Calculations on an unsupported (110) film with a thickness of 4.91 nm, made of Mo [Im-3m, #229] (22 atomic layers, 300 K, current along [1-1-1], by projection on atomic spheres) with r2SCAN yield a share of the ballistic conductance carried by surface states (over 75% of their weight within 5 Å of the surface) of 10 %.